Calculated properties

r²SCAN+U gives a neutral O vacancy in Li2V2Si2O9 [Pbcn] (O-rich) a formation energy of 4.06 eV.
r2SCAN meta-GGA predicts that YZrGa3 [Cmcm] has a shear modulus of 69 GPa and a Young's modulus of 166 GPa.
a learned potential, on slabs that it relaxed and DFT didn't gives Sc2InS [P63/mmc] (face: (0 0 1)) a mean surface energy of the equilibrium shape, from slabs that a learned potential relaxed and DFT didn't of 1.25 J/m², a share of the equilibrium shape on its main form of face, from slabs that a learned potential relaxed and DFT didn't of 43 %, a flatness of the equilibrium shape, from slabs that a learned potential relaxed and DFT didn't of 1, an elongation of the equilibrium shape, from slabs that a learned potential relaxed and DFT didn't of 1.44, a sphericity of the equilibrium shape, from slabs that a learned potential relaxed and DFT didn't of 0.93 and a share of the equilibrium shape on {001}, from slabs that a learned potential relaxed and DFT didn't of 3.1 %.
r2SCAN meta-GGA gives the (01-1) face of AuSn8W7O32 [P1] (remark: perhaps lowered by a distortion) a surface energy of 0.37 J/m².
r²SCAN+rVV10 predicts that the (011) face of Tl2PbSb [Pbcm] (remark: perhaps lowered by a distortion) has a surface energy of 0.42 J/m².
RPBE predicts that the (010) face of MgHf3N [Cmcm] has an adsorption energy of O by RPBE of -2.144 eV.
HSE06 with spin-orbit coupling where it matters, averaged at 300 K, over all directions predicts that CdAl4Sb4S [R3m] has a mean hole mass in HSE06 of 0.30 mₑ.
r2SCAN meta-GGA predicts that Sr3CrN3 [P63/m] has a bulk modulus of 53 GPa.